Calculated properties

| crystal | space group | theory | modulus of rigidity (G) [GPa] | tensile modulus [GPa] |
|---|---|---|---|---|
| Ga4BiAs3 | P-43m | r2SCAN+rVV10 | 39 | 98 |
| tetradymite-type Bi2Te2Se | R-3m | r2SCAN meta-GGA | 13 | 32 |
| Bi2MoO6 | Pca21 | r2SCAN meta-GGA | 46 | 103 |
| Pd3B | Pnma | r2SCAN meta-GGA | 56 | 154 |
| Li3MgGa2 | P63/mmc | r2SCAN meta-GGA | 25 | 60 |
| Pt2ZnGa2 | P-3m1 | r2SCAN+rVV10 | 49 | 134 |
| Mo3Se4 | R-3 | r2SCAN meta-GGA | 20 | 50 |
| Ti5Al2CN2 | R3m | r2SCAN meta-GGA | 137 | 326 |
| Hf4NbGe4 | Pnma | r2SCAN meta-GGA | 85 | 215 |
| Pb15TiO17 | Pmm2 | r2SCAN+rVV10 | 22 | 55 |
| Ba2BiInS5 | Cmc21 | r2SCAN+rVV10 | 23 | 60 |
| YNiGe | Pnma | r2SCAN meta-GGA | 63 | 160 |
| Mn2Ge | P63/mmc | r2SCAN meta-GGA | 44 | 114 |
| Y2Ge2O7 | P43212 | r2SCAN meta-GGA | 61 | 161 |
| Sc3Sb2Se | Immm | r2SCAN meta-GGA | 46 | 115 |
| dmitryivanovite (CaAl2O4) | - | r2SCAN meta-GGA | 49 | 124 |